DFT results

| crystal | symmetry | system | method | shortest O-Co distance [Å] |
|---|---|---|---|---|
| Co | Fm-3m | Ti-O pair (Ti on Co's site and interstitial O), 108-site supercell, 3.96 Å apart, sharing 1 host neighbour, O beside 6 Co, antiparallel moments | r2SCAN | 1.91 |